compound; symmetry; case; functional; remark; result
a-In–Ga–Zn–O with cation ratio In:Ga:Zn = 1:4:1; -; "In atom (with a share of the trapped electrons; neighbours O at 2.23, 2.33, 2.41 and 2.53 Å; nearest metal Ga at 3.05 Å; 3.9 Å from the defect) at interstitial H (charge -1; as a hydroxyl; nearest metals Ga at 2.3 Å, Ga at 2.5 Å, Ga at 2.5 Å, Ga at 2.6 Å and Ga at 2.7 Å)"; r2SCAN; "such values missed their lab check, which had only other elements; a learned potential made the glass; it may ionize in a larger cell; metals trap two of the electrons, and in HSE06 such forms are almost never as stable as charge +1"; "quadrupole coupling C_Q of ¹¹⁵In -227 MHz; field-gradient asymmetry η 0.31"
gaseous SnCl2(OEt); -; name: dichloro(ethoxo)tin; binary-encounter-Bethe (BEB) theory on G0W0 levels//ωB97X-D3(BJ); not checked against measurements; "total electron-impact ionization cross section at 10 eV 0.0499 Å²; total electron-impact ionization cross section at 12 eV 0.401 Å²; total electron-impact ionization cross section at 15 eV 2.56 Å²; total electron-impact ionization cross section at 20 eV 6.82 Å²; total electron-impact ionization cross section at 30 eV 12.7 Å²; total electron-impact ionization cross section at 50 eV 17.3 Å²"
CoSi; P213; free-standing 0.62 nm thick (110) film, 12 atomic layers, both faces Si-terminated and cut 0.58 Å above the next Co/Si layer, with 3.7 H atoms/nm² adsorbed in an ordered layer on the top face, 300 K, current along [1-10]; RPBE on rescaled r²SCAN geometries; "not checked against measurements; functionals differ widely on its moments"; "ballistic conductance per width (Fermi level shifted by -0.2 eV) 2.38 G₀/nm; ballistic conductance per width (Fermi level shifted by -0.1 eV) 2.30 G₀/nm; ballistic conductance per width (Fermi level shifted by +0.1 eV) 2.67 G₀/nm; ballistic conductance per width (Fermi level shifted by +0.2 eV) 2.77 G₀/nm"
amorphous Al2O3 with 7.2 OH/nm²; -; "band of the bend of OH bonded to two Al (the highest in wavenumber of 4 such; one mode per cell) at the reacting site after the step O-H* + HfCl4 → O-HfCl3* + HCl, simulation cell of 1.1 nm²"; PBEsol; "not checked against measurements; one small patch, and a learned potential made the glass; other bonds also changed, which the equation doesn't show; the product may have lower forms"; infrared intensity (per cell, field normal to the surface) 4.1 km/mol